We ran hybrid DFT (HSE06) on O-vacancy defect near the interface of an amorphous HfO$_{2}$ film on amorphous SiO$_{2}$ (distance from interface 1 into the amorphous HfO$_{2}$: 2.0 Å) (remark: one site in one model; a metastable level; a nearby site is lower; a lower state of another sort isn't counted; this method missed its lab check) and found that its transition level above valence band of amorphous HfO2 (+1/0) is 3.71 eV.

When an O atom (bonded to 1 In and 3 Zn; 3.23 Å from the defect) at an O vacancy (charge 0; the missing O was bonded to 2 In and 1 Zn; nearest metals In at 2.0 Å, In at 2.1 Å, Zn at 2.6 Å, Zn at 2.8 Å and Zn at 3.4 Å) in In-Zn-O in the amorphous phase (In:Zn at. ratio 1:3) is calculated with DFT (r2SCAN) (remark: not checked against measurements; a learned potential made the glass; it may ionize in a larger cell; with the core hole its sign may differ), the initial-state O 1s binding-energy shift (relative to its element's mean in the defect-free film) is 0.12 eV and the initial-state O 1s binding-energy shift (relative to the same atom without the defect) is -0.08 eV.

We ran hybrid DFT (HSE06) on K on Al's site in MgAl2O4 spinel in Fd-3m and found that its distance from the K atom to its nearest neighbour, O (charge +2) is 2.26 Å, its displacement of the K atom from the lattice site (charge +2) is 0.23 Å, its distance from the K atom to its nearest neighbour, O (charge +1) is 2.25 Å, its displacement of the K atom from the lattice site (charge +1) is 0.22 Å, its distance from the K atom to its nearest neighbour, O (charge 0) is 2.25 Å and its displacement of the K atom from the lattice site (charge 0) is 0.19 Å.

We ran DFT (r2SCAN) on an In atom (bonded to 5 O; to 4 O without the defect; 2.67 Å from the defect) at interstitial H (charge -1; as a hydroxyl; nearest metals Zn at 2.5 Å, In at 2.6 Å, In at 2.6 Å, In at 2.7 Å and In at 3.1 Å) in amorphous In-Zn oxide (In:Zn = 5:1) (remark: not checked against measurements; a learned potential made the glass; it may ionize in a larger cell; metals trap two of the electrons, and in HSE06 such forms are almost never as stable as charge +1; includes a lasting rearrangement of the glass; without the cell's charged background, about 0.2 eV higher per unit of positive charge; with the core hole its sign may differ) and found that its initial-state In 1s binding-energy shift (relative to its element's mean in the defect-free film) is -0.10 eV and its initial-state In 1s binding-energy shift (relative to the same atom without the defect) is -0.40 eV.

When Fe_1 on Rh(110) is calculated with DFT (PBEsol), the energy change on exchange with a surface atom is 0.138 eV.

We ran r2SCAN+rVV10 on Pca2₁ ZrO$_{2}$ with Y on 12.5% and W on 6.25% of the cation sites (zero stress, one Zr$_{26}$Y$_{4}$W$_{2}$O$_{64}$ SQS supercell, coherent switching path through the t-phase) (remark: the tetragonal structure is distorted) and found that its volume per cation site (at the transition state) is 34.82 Å³ and its calculated band gap (at the transition state) is 2.94 eV.

When Sb_Sn-doped Zn$_{2}$SnO$_{4}$ (P$_{4122}$) at 6.25% Sn-site occupancy, 7.7×10²⁰ cm⁻³ (neutral dopants on a regular lattice, r2SCAN cell of the dopant-free crystal, SOC off) is calculated with TASK on r2SCAN geometries (remark: not checked against measurements), the band velocity relative to the undoped band's (corrected for the array's band folding, at the Fermi surface) is 0.99, the spectral weight kept by the unfolded band (at the Fermi surface) is 92 %, the share of the band on Sb (at the Fermi surface) is 7.3 % and the share of the band on the replaced atom before doping (at the Fermi surface) is 1.5 %.

We ran DD-PBE0 on HSE06 geometries on the Ge–F complex ($\mathrm{Ge_{Zr}}$–$\mathrm{F_{i}}$) in monoclinic zirconia (charge 0, spin 1/2, about C1 symmetry, nucleus: Zr with 7 O at 2.08 to 2.36 Å and 1 F at 2.15 Å, 2.21 Å from the atom with the most spin) (remark: a lower, rearranged state exists; the isotropic part lacks core polarization) and found that its axial ⁹¹Zr hyperfine coupling b (A∥ = a + 2b) is 0.72 MHz.

When hydrogen interstitial defect in amorphous In-Ga-Zn oxide of metal composition In:Ga:Zn = 1:3:6 (154-atom supercell, sample 2) is calculated with HISS + transition-state theory with r2SCAN prefactors (remark: a learned potential made the glass; the activation energy is too high, to judge by measurements), the log10 of the diffusivity's Arrhenius prefactor in cm²/s (charge +1, 100 to 400 °C) is -0.5.

When the reaction S-S + NH3 → S-NH2 + H-S of one molecule with one S-S bond in non-crystalline GeS$_{2}$ (at one 2.06 Å bond picked as typical, with the attacked S bonded to 2 S, and the leaving S to 1 S and 1 Ge at an angle of 96° to the bond, before the molecule comes) is calculated with r2SCAN+rVV10 (remark: a learned potential made the glass), the Bader charge of the attacked S is 0.02 e and the Bader charge of the leaving S is -0.35 e.

When the C–La complex ($\mathrm{C_{O}}$–$\mathrm{La_{Hf}}$) in monoclinic hafnium oxide in No. 14 (charge +3, on the O site with 3 Hf at 2.04 to 2.14 Å, atom: Hf with 6 O at 2.07 to 2.22 Å and 1 C at 2.38 Å, 2.2 Å from the defect) is calculated with HSE06 ΔSCF on r2SCAN geometries (remark: such values missed their lab check, which had only other elements; the frozen core may make Hf's shifts 10 to 20% too large), the core-level Hf 4f binding-energy shift (relative to the perfect crystal) is 0.56 eV.

When the Si–H complex ($\mathrm{Si_{As}}$–$\mathrm{H_{i}}$) in cubic boron arsenide in No. 216 (charge 0, atom: As with 4 B at 2.04 to 2.07 Å, 2.9 Å from the defect) is calculated with HSE06 ΔSCF on r2SCAN geometries (remark: such values missed their lab check; one k-point can split like atoms by about 0.3 eV), the core-level As 3d binding-energy shift (relative to the perfect crystal) is 0.14 eV.